In(OH)2(H2O)-SbH2 + H2O2 reaction in water (In–Sb bond oxidation, cluster model of InSb), with 3 extra water molecules treated explicitly, 1 mol L⁻¹ etchant, oxidation via a multistep mechanism / ωB97M-V/C-PCM//B3LYP-D4 (remark: this method missed its lab check; includes the metal's uptake of water; the metal may hold too few waters) / Gibbs energy of the reactant complex relative to the separated reactants (25 °C) -17.0 kJ/mol / Gibbs energy of the first transition state relative to the separated reactants (In-O forms and 2 H transfers, 25 °C) 12.8 kJ/mol / Gibbs energy of the intermediate relative to the separated reactants (with the bond whole and a new group other than water on the metal, 25 °C) -22.6 kJ/mol / Gibbs energy of the product complex relative to the separated reactants (25 °C) -298.0 kJ/mol
aqueous-phase scission of the aluminum–oxygen bond in AlF2(H2O)-OAl(OH)2(H2O) (a molecular model for Al2O3) by HF, 3 additional explicit H₂O, etchant at 1 mol L⁻¹, path starting with binding of the new group at the metal center / ωB97M-V/SMD//B3LYP-D4 (remark: this method missed its lab check; includes the metal's uptake of water; the metal may hold too few waters; forms with a further bridge, which can be much lower, were left out) / Gibbs energy of the reactant complex relative to the separated reactants (25 °C) -17.5 kJ/mol / Gibbs energy of the first transition state relative to the separated reactants (Al-F forms and H transfer, 25 °C) -3.6 kJ/mol / Gibbs energy of the intermediate relative to the separated reactants (with the bond whole and a new group other than water on the metal, 25 °C) -38.6 kJ/mol / Gibbs energy of the second transition state relative to the separated reactants (Al-O breaks, 25 °C) -12.0 kJ/mol / Gibbs energy of the product complex relative to the separated reactants (25 °C) -34.0 kJ/mol
breaking of the silicon–oxygen bond of SiF3–OB(OH)2, a molecular model of borosilicate glass, by solvent water with the aid of H3PO4, plus 3 explicit H2O, etchant conc. 1 M, proceeding associatively / ωB97M-V/C-PCM//B3LYP-D4 (remark: this method missed its lab check) / Gibbs energy of the reactant complex relative to the separated reactants (25 °C) 22.0 kJ/mol / Gibbs energy of the first transition state relative to the separated reactants (Si-O forms, 25 °C) 37.3 kJ/mol / Gibbs energy of the first intermediate relative to the separated reactants (adduct, 25 °C) 27.0 kJ/mol / Gibbs energy of the second intermediate relative to the separated reactants (adduct, 25 °C) 12.7 kJ/mol / Gibbs energy of the third intermediate relative to the separated reactants (adduct, 25 °C) 56.6 kJ/mol / Gibbs energy of the fourth transition state relative to the separated reactants (Si-O breaks, 25 °C) 57.7 kJ/mol
the aqueous cleavage of the Si-N bond of SiF2-NH in the ring SiF2NH(SiH2NH)2 (a cluster model of silicon nitride) by water, 3 further explicit waters, in pure water, associative path / LC-ωPBE-D3(BJ)/SMD//B3LYP-D4 (remark: this method missed its lab check) / Gibbs energy of the reactant complex relative to the separated reactants (25 °C) 26.0 kJ/mol / Gibbs energy of the first transition state relative to the separated reactants (Si-O forms, 25 °C) 54.5 kJ/mol / Gibbs energy of the first intermediate relative to the separated reactants (adduct, 25 °C) 42.8 kJ/mol / Gibbs energy of the second transition state relative to the separated reactants (H transfer, 25 °C) 54.2 kJ/mol / Gibbs energy of the second intermediate relative to the separated reactants (adduct, 25 °C) 22.8 kJ/mol / Gibbs energy of the third transition state relative to the separated reactants (2 H transfers, 25 °C) 49.2 kJ/mol
water-induced Si–N bond scission in aqueous Si(NH2)3-NHSi(CH3)3 (a molecular model of SiCN), +3 explicit H2O, pure H2O, associative / PBE0-D3(BJ)/SMD//B3LYP-D4 (remark: this method missed its lab check) / Gibbs energy of the reactant complex relative to the separated reactants (25 °C) -0.7 kJ/mol / Gibbs energy of the first transition state relative to the separated reactants (Si-O forms, 25 °C) 72.2 kJ/mol / Gibbs energy of the first intermediate relative to the separated reactants (adduct, 25 °C) -6.6 kJ/mol / Gibbs energy of the second transition state relative to the separated reactants (H transfer, 25 °C) 18.4 kJ/mol / Gibbs energy of the second intermediate relative to the separated reactants (adduct, 25 °C) 17.2 kJ/mol / Gibbs energy of the third transition state relative to the separated reactants (H transfer, 25 °C) 14.9 kJ/mol
wet-etch step in which aqueous H3O⁺ hydrolyzes the Si-C bond of a Si(OH)3-CH2SiH3 cluster representing SiC or SiCO, adduct-free direct pathway, 1 M etchant, 6 added explicit waters / ωB97M-V/SMD//B3LYP-D4 (remark: this method missed its lab check; probably too high, as the hydronium must stay beside the bond) / Gibbs energy of the reactant complex relative to the separated reactants (25 °C) 18.9 kJ/mol / Gibbs energy of the first transition state relative to the separated reactants (H transfer, 25 °C) 157.3 kJ/mol / Gibbs energy of the intermediate relative to the separated reactants (with the bond whole, 25 °C) 142.8 kJ/mol / Gibbs energy of the second transition state relative to the separated reactants (Si-O forms and Si-C breaks, 25 °C) 144.4 kJ/mol / Gibbs energy of the product complex relative to the separated reactants (25 °C) -49.1 kJ/mol
Ge-Ge bond oxidation by HO2⁻ in water (Ge cluster model GeH(GeH3)(OH)-GeH3), 3 extra explicit waters, c(etchant) = 1 mol/L, oxidation in one step / ωB97M-V/C-PCM//B3LYP-D4 (remark: this method missed its lab check) / Gibbs energy of the reactant complex relative to the separated reactants (25 °C) 6.3 kJ/mol / Gibbs energy of the transition state relative to the separated reactants (2 Ge-O bonds form, Ge-Ge breaks, O-O breaks and H transfer, 25 °C) 67.4 kJ/mol / Gibbs energy of the product complex relative to the separated reactants (25 °C) -350.6 kJ/mol
the aqueous cleavage of the Si-Sn bond of SiH2(OH)-SnH3 (a cluster model of SiGeSn) by water, 3 further explicit waters, in pure water, direct path with no adduct / LC-ωPBE-D3(BJ)/SMD//B3LYP-D4 (remark: this method missed its lab check) / Gibbs energy of the reactant complex relative to the separated reactants (25 °C) 15.9 kJ/mol / Gibbs energy of the first transition state relative to the separated reactants (Si-O forms, Si-Sn breaks and H transfer, 25 °C) 74.9 kJ/mol / Gibbs energy of the intermediate relative to the separated reactants (with the bond broken and a new group on the center, 25 °C) 48.3 kJ/mol / Gibbs energy of the second transition state relative to the separated reactants (H transfer, 25 °C) 44.7 kJ/mol / Gibbs energy of the product complex relative to the separated reactants (25 °C) -65.3 kJ/mol
the aqueous cleavage of the Ga-O bond of Ga(OH)2(H2O)-OSi(OH)3 (a cluster model of a silicate of Ga) by F⁻, 3 further explicit waters, etchant at 1 mol/L, a path on which the metal first binds the new group / LC-ωPBE-D3(BJ)/SMD//B3LYP-D4 (remark: this method missed its lab check; includes the metal's uptake of water; the metal may hold too few waters; forms with a further bridge, which can be much lower, were left out) / Gibbs energy of the reactant complex relative to the separated reactants (25 °C) -3.8 kJ/mol / Gibbs energy of the first transition state relative to the separated reactants (Ga-F forms, 25 °C) 19.2 kJ/mol / Gibbs energy of the first intermediate relative to the separated reactants (with the bond whole and a new group other than water on the metal, 25 °C) -24.3 kJ/mol / Gibbs energy of the second transition state relative to the separated reactants (2 H transfers, 25 °C) 31.5 kJ/mol / Gibbs energy of the second intermediate relative to the separated reactants (with the bond whole and a new group other than water on the metal, 25 °C) 6.1 kJ/mol / Gibbs energy of the third transition state relative to the separated reactants (Ga-O breaks, 25 °C) 4.5 kJ/mol
aqueous Si–N bond cleavage by HF and H3O⁺ at a Si(OH)-NH corner site of the Si4(NH)6 cage model of silicon nitride (other corners H-terminated), adduct-free direct pathway, 1 M etchant as a preformed complex, 3 added explicit waters / LC-ωPBE-D3(BJ)/SMD//B3LYP-D4 (remark: this method missed its lab check) / Gibbs energy of the reactant complex relative to the separated reactants (25 °C) -33.7 kJ/mol / Gibbs energy of the transition state relative to the separated reactants (Si-F forms and Si-N breaks, 25 °C) -19.4 kJ/mol / Gibbs energy of the product complex relative to the separated reactants (25 °C) -149.9 kJ/mol
the aqueous cleavage of the Si-N bond of Si(OH)3-N(SiH3)2 (a cluster model of silicon nitride) by HO2⁻ (keeping its O-O bond), 3 further explicit waters, etchant at 1 mol/L, associative path / ωB97M-V/SMD//B3LYP-D4 (remark: this method missed its lab check) / Gibbs energy of the reactant complex relative to the separated reactants (25 °C) -17.1 kJ/mol / Gibbs energy of the first transition state relative to the separated reactants (Si-O forms, 25 °C) 20.4 kJ/mol / Gibbs energy of the first intermediate relative to the separated reactants (adduct, 25 °C) 8.9 kJ/mol / Gibbs energy of the second intermediate relative to the separated reactants (adduct, 25 °C) 52.0 kJ/mol / Gibbs energy of the product complex relative to the separated reactants (25 °C) -22.6 kJ/mol
the aqueous cleavage of the Si-N bond of Si(NH2)3-NHSi(CH3)3 (a cluster model of SiCN) by HF, 3 further explicit waters, etchant at 1 mol/L, associative path / r²SCAN-D4/SMD//B3LYP-D4 (remark: this method missed its lab check) / Gibbs energy of the reactant complex relative to the separated reactants (25 °C) -13.2 kJ/mol / Gibbs energy of the first transition state relative to the separated reactants (Si-F forms, 25 °C) 4.1 kJ/mol / Gibbs energy of the first intermediate relative to the separated reactants (adduct, 25 °C) -51.5 kJ/mol / Gibbs energy of the second intermediate relative to the separated reactants (adduct, 25 °C) -20.6 kJ/mol / Gibbs energy of the third transition state relative to the separated reactants (H transfer, 25 °C) -7.7 kJ/mol / Gibbs energy of the third intermediate relative to the separated reactants (adduct, 25 °C) -22.8 kJ/mol
aqueous-phase scission of the indium–oxygen bond in In(OH)2(H2O)-OIn(OH)2(H2O) (a molecular model for In2O3) by HCl, extra explicit H2O: 3, etchant: 1 mol/L, preassociated, pathway: metal binds incoming ligand first / ωB97M-V/C-PCM//B3LYP-D4 (remark: this method missed its lab check; includes the metal's uptake of water; the metal may hold too few waters; forms with a further bridge, which can be much lower, were left out) / Gibbs energy of the reactant complex relative to the separated reactants (25 °C) -97.3 kJ/mol / Gibbs energy of the first transition state relative to the separated reactants (In-Cl forms, 25 °C) -84.4 kJ/mol / Gibbs energy of the intermediate relative to the separated reactants (with the bond whole and a new group other than water on the metal, 25 °C) -134.1 kJ/mol / Gibbs energy of the second transition state relative to the separated reactants (In-O breaks and H transfer, 25 °C) -96.6 kJ/mol / Gibbs energy of the product complex relative to the separated reactants (25 °C) -95.3 kJ/mol
aqueous cleavage of the Si-O bond of Si(CH2NH2)(OH)2-OSiH3 (a cluster model of a low-k film or a silane's monolayer) by HF, plus 3 explicit H2O, etchant conc. 1 M, proceeding associatively / PBE0-D3(BJ)/SMD//B3LYP-D4 (remark: this method missed its lab check) / Gibbs energy of the reactant complex relative to the separated reactants (25 °C) -59.0 kJ/mol / Gibbs energy of the first transition state relative to the separated reactants (Si-F forms, 25 °C) -24.0 kJ/mol / Gibbs energy of the intermediate relative to the separated reactants (adduct, 25 °C) -39.7 kJ/mol / Gibbs energy of the second transition state relative to the separated reactants (Si-O breaks, 25 °C) -6.2 kJ/mol / Gibbs energy of the product complex relative to the separated reactants (25 °C) -38.9 kJ/mol
aqueous Si-O scission with HF2⁻ as the etching species (Si(OSiH3)F2-OSiH3 cluster for SiO2), plus 3 explicit H2O, etchant conc. 1 M, proceeding associatively / DLPNO-CCSD(T)/CBS//B3LYP-D4 plus ωB97M-V/SMD solvation (remark: this method missed its lab check) / Gibbs energy of the reactant complex relative to the separated reactants (25 °C) 26.4 kJ/mol / Gibbs energy of the first intermediate relative to the separated reactants (adduct, 25 °C) 6.1 kJ/mol / Gibbs energy of the second transition state relative to the separated reactants (Si-F forms and 3 H transfers, 25 °C) 38.3 kJ/mol / Gibbs energy of the second intermediate relative to the separated reactants (adduct, 25 °C) 5.5 kJ/mol / Gibbs energy of the third intermediate relative to the separated reactants (adduct, 25 °C) 3.4 kJ/mol / Gibbs energy of the third transition state relative to the separated reactants (Si-O breaks, 25 °C) 9.4 kJ/mol
aqueous-phase scission of the gallium–phosphorus bond in GaCl2(H2O)-PH2 (a molecular model for GaP) by H3PO4, 3 additional explicit H₂O, etchant at 1 mol L⁻¹, path starting with binding of the new group at the metal center / r²SCAN-D4/SMD//B3LYP-D4 (remark: this method missed its lab check; includes the metal's uptake of water; the metal may hold too few waters) / Gibbs energy of the reactant complex relative to the separated reactants (25 °C) -0.3 kJ/mol / Gibbs energy of the first transition state relative to the separated reactants (Ga-O forms, 25 °C) 34.3 kJ/mol / Gibbs energy of the first intermediate relative to the separated reactants (with the bond whole and a new group other than water on the metal, 25 °C) -24.6 kJ/mol / Gibbs energy of the second transition state relative to the separated reactants (2 H transfers, 25 °C) 11.2 kJ/mol / Gibbs energy of the second intermediate relative to the separated reactants (with the bond whole and a new group other than water on the metal, 25 °C) -15.4 kJ/mol / Gibbs energy of the third transition state relative to the separated reactants (Ga-P breaks, 25 °C) 0.5 kJ/mol